DFT results

diffusion of the Ti vacancy along the coincidence interface of C54 TiSi2(001) with Si-terminated 3C-SiC(111), surface cells 3:7, twist θ = 10.7°, ε(SiC) = 1.6% and 1%, a < b < c | RPBE (remark: the same calculation in r2SCAN missed its lab check; an idealized interface; may depend on the cell's width) | energy change on moving the defect from bulk TiSi2 to the boundary (negative if energetically favourable): -1.93 eV
diffusion of the Si self-interstitial along the (011) twin boundary in C54 TiSi2, taking a as the shortest and c as the longest cell axis | RPBE (remark: not checked against measurements) | energy change on moving the defect from bulk TiSi2 to the boundary (negative if energetically favourable): -1.17 eV
diffusion of the Ti vacancy along the coincidence interface of C54 TiSi2(001) with bcc Ta(110), matched at 6:15 surface cells, rotated by 10.7°, Ta strained by 1.6% and 0.2%, with a the shortest axis and c the longest | GGA-PBEsol (remark: the same calculation in r2SCAN missed its lab check; an idealized interface) | energy change on moving the defect from bulk TiSi2 to the boundary (negative if energetically favourable): -2.30 eV
diffusion of the Ti vacancy along the coincidence interface of C54 TiSi2(001) with Ru(0001), matched at 1:3 surface cells, rotated by 29.9°, Ru strained by 2% and 1.4%, with a the shortest axis and c the longest | RPBE (remark: the same calculation in r2SCAN missed its lab check; an idealized interface) | energy change on moving the defect from bulk TiSi2 to the boundary (negative if energetically favourable): -1.04 eV